First-principles data

compound & space group & case & theory & isotropic ¹⁴N hyperfine coupling a [MHz] & axial ¹⁴N hyperfine coupling b (A∥ = a + 2b) [MHz] & quadrupole coupling eQVzz/h of ¹⁴N [MHz] & net spin on the atom (in its Voronoi cell) [electrons] \\
\hline
wurtzite AlN & P63mc & O on N's site next to Zn on Al's site, charge +1, spin 1/2, about Cs symmetry, nucleus: N with 3 Al at 1.91 Å and 1 Zn at 2.13 Å, with the most spin & DD-PBE0 on HSE06 geometries & 13.5 & 25.5 & 5.03 & 0.527 \\